Simulation summary

An O atom (bonded to 3 Ga and 1 Zn at 1.85 to 2.07 Å) in amorphous mixed oxide of indium, gallium and zinc in the atomic proportions 1:4:1 (defect-free, melt-quenched sample 7) was studied in LAK on r2SCAN geometries (remark: such values missed their lab check; a learned potential made the glass), where its quadrupole coupling C_Q of ¹⁷O equals -2.16 MHz.
An O atom (bonded to 3 Ga; 3.45 Å from the defect) at an O vacancy (charge +2; the missing O was bonded to 3 Ga; nearest metals Ga at 2.2 Å, Ga at 2.5 Å, Ga at 2.6 Å, Ga at 2.8 Å and Ga at 3.1 Å) in amorphous In-Ga-O with In:Ga = 2:1 was studied in HSE06 on r2SCAN geometries (remark: such values missed their lab check; a learned potential made the glass; the structure isn't a minimum in HSE06), where its quadrupole coupling C_Q of ¹⁷O equals 6.88 MHz.
Within r2SCAN meta-GGA, an O atom (bonded to 3 In; 2.95 Å from the defect) at two interstitial H from a split H2 (charge 0; as one H on metal and a hydroxyl; the metals nearest to either H are In at 1.7 Å, In at 2.7 Å, In at 2.8 Å, In at 2.9 Å and In at 3.2 Å) in am-In2O3 (remark: such values missed their lab check; a learned potential made the glass; includes a lasting rearrangement of the glass) is found to have a quadrupole coupling C_Q of ¹⁷O of 4.51 MHz and a field-gradient asymmetry η of 0.86.
Within r2SCAN meta-GGA, an O atom (bonded to 2 In and 1 Zn; to 3 In and 1 Zn without the defect; 2.63 Å from the defect) at an O vacancy with one H 4.0 Å away (charge -1; as H on metal; the missing O was bonded to 2 In and 2 Zn; the metals nearest to the vacant site are In at 1.3 Å, In at 1.7 Å, In at 2.8 Å, Zn at 3.8 Å and Ga at 3.8 Å) in amorphous mixed oxide of indium, gallium and zinc in the atomic proportions 3:1:2 (remark: such values missed their lab check; a learned potential made the glass; metals trap two of the electrons, and in HSE06 such forms are almost never as stable as charge +1) is found to have a quadrupole coupling C_Q of ¹⁷O of 5.29 MHz and a field-gradient asymmetry η of 0.42.